Calculated properties

Calculations on BiSI (F-43m) with r2SCAN+rVV10 yield a net magnetic moment μ of 0.0 μB per atom. With r2SCAN+rVV10, we obtain for barium copper selenide (BaCu2Se2) (No. 140) a net magnetic moment μ of 0.0 μB per atom. Calculations on KSrSbF6 (No. 143) with r2SCAN yield a net magnetic moment μ of 0.0 μB per atom. Calculations on K5Ag2Se2Cl3 (No. 164) with rev-vdW-DF2 yield a net magnetic moment μ of 0.0 μB per atom. Calculations on thallium strontium oxide (Tl2SrO2) (No. 164) with r2SCAN yield a net magnetic moment μ of 0.0 μB per atom. Calculations on manganese scandium chromium oxide (MnSc2CrO6) (No. 14) with r2SCAN yield a net magnetic moment μ of 0.0 μB per atom. With r2SCAN+rVV10, we obtain for sodium palladium bromide (Na2PdBr6) (No. 162) a net magnetic moment μ of 0.0 μB per atom. Calculations on lanthanum copper oxide (LaCu3O4) (No. 223) with r2SCAN yield a net magnetic moment μ of 0.0 μB per atom. With PBE, we obtain for the Y-Au-In compound YAuIn (No. 189) a net magnetic moment μ of 0.0 μB per atom. Calculations on NaLi2AgTa4O12 (Immm) with r2SCAN yield a net magnetic moment μ of 0.0 μB per atom. Calculations on Rb4CaBr6 (R-3c) with r2SCAN+rVV10 yield a net magnetic moment μ of 0.0 μB per atom. With r2SCAN, we obtain for Ba2InS3Cl (Cmc21) a net magnetic moment μ of 0.0 μB per atom. Calculations on Fe3Sb (P63/mmc) with PBE yield a net magnetic moment μ of 1.9 μB per atom. With PBEsol, we obtain for manganese beryllium silicide (Mn7Be4Si10) (No. 139) (remark: the magnetic order is undecided) a net magnetic moment μ of 0.1 μB per atom. Calculations on magnesium hafnium sulfide (Mg2Hf5S8) (No. 10) with r2SCAN yield a net magnetic moment μ of 0.0 μB per atom. Calculations on Th2NbVN6 (R3) with r2SCAN yield a net magnetic moment μ of 0.0 μB per atom. Calculations on KN3 (P4/mmm) with PBEsol yield a net magnetic moment μ of 0.0 μB per atom. Calculations on actinium nickel chromium oxide (Ac2NiCrO6) (No. 12) with r2SCAN+U yield a net magnetic moment μ of 0.4 μB per atom. Calculations on CaMg(CO3)2 (calcium magnesium carbonate) (No. 14) with r2SCAN yield a net magnetic moment μ of 0.0 μB per atom. Calculations on cadmium manganese oxide (CdMn3O4) (No. 221) with r2SCAN+U yield a net magnetic moment μ of 0.0 μB per atom. With r2SCAN, we obtain for Na2GeTeO6 (No. 148) a net magnetic moment μ of 0.0 μB per atom. With r2SCAN+rVV10, we obtain for ZnSiN2 (I-42d) a net magnetic moment μ of 0.0 μB per atom. With r2SCANh, we obtain for BeAlBS4 (Pnma) a net magnetic moment μ of 0.0 μB per atom. With r2SCAN, we obtain for Fe6C (C2/m) a net magnetic moment μ of 2.1 μB per atom. With PBE, we obtain for La3MnON4 (No. 140) a net magnetic moment μ of 0.0 μB per atom. Calculations on RbMn2I3Br2 (No. 5) with r2SCAN yield a net magnetic moment μ of 0.0 μB per atom. With r2SCAN, we obtain for RuInGa (Fdd2) a net magnetic moment μ of 0.0 μB per atom. Calculations on potassium zinc arsenide (K4ZnAs2) (No. 166) with HSE06 yield a net magnetic moment μ of 0.0 μB per atom. With r2SCAN+rVV10, we obtain for RbAu2PS4 (I222) a net magnetic moment μ of 0.0 μB per atom. Calculations on actinium nickel arsenide (Ac3NiAs6) (No. 11) with r2SCAN yield a net magnetic moment μ of 0.0 μB per atom. With r2SCAN, we obtain for K2Cr3S4 (Cm) (remark: the magnetic order is undecided) a net magnetic moment μ of 0.0 μB per atom. With r2SCAN, we obtain for SrCdSbH (P63mc) a net magnetic moment μ of 0.0 μB per atom.